First-principles data

Formula & Case & Method & Remark & Initial-state average ICOHP of the back bonds to Si left unbroken, for surface Si that gains 1 added Br neighbours [eV] & Mean ICOHP of the intact Si–Si back bonds after modification, for surface Si bonded to 1 added Br [eV] \\
\hline
initially bare Si(111), with adatoms and rest atoms (2×2), after adsorbing 2.0 HBr per nm² & 1.53 nm² cell & r2SCAN+rVV10 & a rebuilt layer, which a real surface needn't reach; from a provisional projection & -4.07 & -3.95 \\